Simulation summary

According to r2SCAN, a substitutional Sr impurity at the La site in tetragonal lanthanum yttrium ruthenium silicide LaYRu₂Si₂ (P4mm) (x_Sr = 25%) has a near-Fermi-level density of states (DOS, window half-width ≈ 0.4 eV) of 0.591 states/eV per atom.
At the r2SCAN level, Ni substituting for Co (site 1 of 2) in Mn2IrCo2PtAl2 (P-4m2) (1 in 8) shows a ΔE_sub of -0.34 eV.
According to r2SCAN, the (010) face of monoclinic Ag-Cu compound Ag₅Cu (Cm) (d_slab = 8.5 Å) has a near-Fermi-level density of states (DOS, window half-width ≈ 0.2 eV) of 0.274 states/eV per atom.
According to r2SCAN+rVV10+SOC, the (110) face of cubic Hf-Zr-Ru-Rh compound HfZrRuRh (F4̄3m) (d_slab = 6.9 Å) (remark: doubtful) has a near-Fermi-level density of states (DOS, window half-width ≈ 0.2 eV) of 0.557 states/eV per atom.